DFT results

The (110) surface of Y2PdGe in P21/m (10.0 Å film) was studied in DFT (r2SCAN), where its average distance from each atom to its closest neighbor equals 2.782 Å, its separation of the film's two opposite outermost atomic planes equals 9.409 Å and its min. internuclear distance equals 2.548 Å.
Within DFT (r2SCAN), a (11-20)-oriented In2IrMg4Pt surface in P-6m2, hexagonal (6.9 Å thick layer) is found to have an average distance from each atom to its closest neighbor of 2.675 Å, a separation of the film's two opposite outermost atomic planes of 5.067 Å and a min. internuclear distance of 2.583 Å.
Within hybrid DFT (HSE06), a (100)-oriented Cd2STe surface in Pmn21, orthorhombic (6.5 Å thick layer) is found to have an average distance from each atom to its closest neighbor of 2.570 Å, a separation of the film's two opposite outermost atomic planes of 5.032 Å and a min. internuclear distance of 2.472 Å.
Within DFT (r2SCAN), a (110)-oriented NiPtSb4 surface in P2/m, monoclinic (12.6 Å thick layer) is found to have an average distance from each atom to its closest neighbor of 2.525 Å, a separation of the film's two opposite outermost atomic planes of 10.66 Å and a min. internuclear distance of 2.440 Å.
Within DFT (r2SCAN), a (100)-oriented NbPt surface in Pmma, orthorhombic (4.6 Å thick layer) is found to have an average distance from each atom to its closest neighbor of 2.673 Å, a separation of the film's two opposite outermost atomic planes of 2.683 Å and a min. internuclear distance of 2.673 Å.
The (100) surface of Co2Pt5Ni3 in C2/m (12.2 Å film) was studied in DFT (PBEsol), where its average distance from each atom to its closest neighbor equals 2.547 Å, its separation of the film's two opposite outermost atomic planes equals 11.12 Å and its min. internuclear distance equals 2.451 Å.
a (010)-oriented Ag2STe3 surface in Cc, monoclinic (18.1 Å thick layer) was studied in DFT (PBEsol), where its average distance from each atom to its closest neighbor equals 2.612 Å, its separation of the film's two opposite outermost atomic planes equals 17.54 Å and its min. internuclear distance equals 2.433 Å.
a (100)-oriented Cd4MgSe5 surface in I-4, tetragonal (4.8 Å thick layer) was studied in hybrid DFT (HSE06), where its average distance from each atom to its closest neighbor equals 2.512 Å, its separation of the film's two opposite outermost atomic planes equals 3.877 Å and its min. internuclear distance equals 2.473 Å.
Within DFT (r2SCAN), a (100)-oriented GaIr2Ta surface in I4/mmm, tetragonal (4.0 Å thick layer) is found to have an average distance from each atom to its closest neighbor of 2.673 Å, a separation of the film's two opposite outermost atomic planes of 2.562 Å and a min. internuclear distance of 2.634 Å.
A slab model of the (10-10) surface of As2Li3Y (approximately 11 Å thick, indexed in the ordered unit cell, with In on the outermost Li sites) was studied in DFT (PBEsol), where its average distance from each atom to its closest neighbor equals 2.612 Å, its thickness d from the bottommost to the topmost atom equals 10.62 Å and its nearest-neighbour distance from a substitution site to the rest of the slab equals 2.764 Å.
Within DFT (PBEsol), a slab model of the (100) surface of BaN2Zr (≈10 Å thick, Ba → Sr substitution at the outermost Ba sites) is found to have an average distance from each atom to its closest neighbor of 2.178 Å, a thickness d from the bottommost to the topmost atom of 8.234 Å and a nearest-neighbour distance from a substitution site to the rest of the slab of 2.446 Å.
Within DFT (PBEsol), HfO6Sr2Zr in P4/m, tetragonal (remark: doubtful) is found to have an average distance from each atom to its closest neighbor of 2.176 Å.
a (100)-oriented NbTa7 surface in I4/mmm, tetragonal (9.3 Å thick layer) was studied in DFT (r2SCAN), where its average distance from each atom to its closest neighbor equals 2.767 Å, its separation of the film's two opposite outermost atomic planes equals 6.860 Å and its min. internuclear distance equals 2.752 Å.
Within DFT (PBEsol), a (110)-oriented Fe4RuTi5 surface in P4/mmm, tetragonal (4.2 Å thick layer) is found to have an average distance from each atom to its closest neighbor of 2.365 Å, a separation of the film's two opposite outermost atomic planes of 2.083 Å and a min. internuclear distance of 2.340 Å.
a (010)-oriented Al2HfIr surface in Cmcm, orthorhombic (9.6 Å thick layer) was studied in DFT (r2SCAN), where its average distance from each atom to its closest neighbor equals 2.552 Å, its separation of the film's two opposite outermost atomic planes equals 7.535 Å and its min. internuclear distance equals 2.492 Å.
The (110) surface of YSc4 in I4/m (10.4 Å film) was studied in DFT (r2SCAN), where its average distance from each atom to its closest neighbor equals 3.170 Å, its separation of the film's two opposite outermost atomic planes equals 9.203 Å and its min. internuclear distance equals 3.120 Å.
Within DFT (r2SCAN), the (110) surface of Y5Te in P4/mmm (13.4 Å film) is found to have an average distance from each atom to its closest neighbor of 3.281 Å, a separation of the film's two opposite outermost atomic planes of 11.50 Å and a min. internuclear distance of 3.157 Å.
Within DFT (r2SCAN), the (11-20) surface of V4GaGeC2 in P-6m2 (7.3 Å film) is found to have an average distance from each atom to its closest neighbor of 2.121 Å, a separation of the film's two opposite outermost atomic planes of 6.370 Å and a min. internuclear distance of 1.903 Å.
a (110)-oriented AlRh4 surface in I4/m, tetragonal (12.6 Å thick layer) was studied in DFT (r2SCAN), where its average distance from each atom to its closest neighbor equals 2.570 Å, its separation of the film's two opposite outermost atomic planes equals 11.38 Å and its min. internuclear distance equals 2.488 Å.
Within DFT (r2SCAN), the (110) surface of HfIr2Zn in Fm-3m (8.8 Å film) is found to have an average distance from each atom to its closest neighbor of 2.652 Å, a separation of the film's two opposite outermost atomic planes of 7.240 Å and a min. internuclear distance of 2.615 Å.
The (010) surface of Ir2Al8Ge in C2/m (7.1 Å film) was studied in DFT (r2SCAN), where its average distance from each atom to its closest neighbor equals 2.483 Å, its separation of the film's two opposite outermost atomic planes equals 4.962 Å and its min. internuclear distance equals 2.435 Å.
Within hybrid DFT (HSE06), a (110)-oriented FLa2NSe surface in C2/m, monoclinic (11.4 Å thick layer) is found to have an average distance from each atom to its closest neighbor of 2.455 Å, a separation of the film's two opposite outermost atomic planes of 10.62 Å and a min. internuclear distance of 2.134 Å.
Within HSE06+D3, a two-dimensional (2D) nanosheet of Se5Sn in C2/m, monoclinic (2-layer stack) is found to have an average distance from each atom to its closest neighbor of 2.646 Å, a thickness d from the bottommost to the topmost atom of 9.429 Å and an average spacing between adjacent layers of 6.297 Å.
a (100)-oriented MnRh3Sc2 surface in Cmmm, orthorhombic (4.4 Å thick layer) was studied in DFT (r2SCAN), where its average distance from each atom to its closest neighbor equals 2.634 Å, its separation of the film's two opposite outermost atomic planes equals 2.344 Å and its min. internuclear distance equals 2.629 Å.
Within DFT (r2SCAN), a (110)-oriented Au4BiPd5 surface in P4/mmm, tetragonal (4.7 Å thick layer) is found to have an average distance from each atom to its closest neighbor of 2.749 Å, a separation of the film's two opposite outermost atomic planes of 3.069 Å and a min. internuclear distance of 2.731 Å.
Within DFT (r2SCAN), a (0001)-oriented Fe2Ga3 surface in P-3m1, trigonal (14.6 Å thick layer) is found to have an average distance from each atom to its closest neighbor of 2.431 Å, a separation of the film's two opposite outermost atomic planes of 13.90 Å and a min. internuclear distance of 2.383 Å.
Within hybrid DFT (HSE06), a (100)-oriented CdMg2Se5Zn2 surface in I-4m2, tetragonal (4.1 Å thick layer) is found to have an average distance from each atom to its closest neighbor of 2.442 Å, a separation of the film's two opposite outermost atomic planes of 3.127 Å and a min. internuclear distance of 2.373 Å.
Within DFT (r2SCAN), the (001) surface of IrAl3 in Cmcm (12.7 Å film) is found to have an average distance from each atom to its closest neighbor of 2.548 Å, a separation of the film's two opposite outermost atomic planes of 12.06 Å and a min. internuclear distance of 2.527 Å.
Within DFT (r2SCAN), a (100)-oriented Au4CaCd2 surface in I4/mmm, tetragonal (3.5 Å thick layer) is found to have an average distance from each atom to its closest neighbor of 2.824 Å, a separation of the film's two opposite outermost atomic planes of 2.743 Å and a min. internuclear distance of 2.719 Å.
Within DFT (r2SCAN), a (11-20)-oriented AlHfNiPd surface in P-6m2, hexagonal (4.1 Å thick layer) is found to have an average distance from each atom to its closest neighbor of 2.492 Å, a separation of the film's two opposite outermost atomic planes of 2.392 Å and a min. internuclear distance of 2.414 Å.
Within DFT (r2SCAN), the (11-20) surface of Sc3GeS2 in P-3m1 (5.6 Å film) is found to have an average distance from each atom to its closest neighbor of 2.586 Å, a separation of the film's two opposite outermost atomic planes of 4.360 Å and a min. internuclear distance of 2.494 Å.
Within DFT (PBEsol), a two-dimensional (2D) nanosheet of S4Se4Ti3Zr is found to have an average distance from each atom to its closest neighbor of 2.462 Å, a thickness d from the bottommost to the topmost atom of 3.015 Å, an a of 6.957 Å, an average distance from Ti to its 6 nearest neighbors of 2.481 Å and an average distance from Zr to its 6 nearest neighbors of 2.580 Å.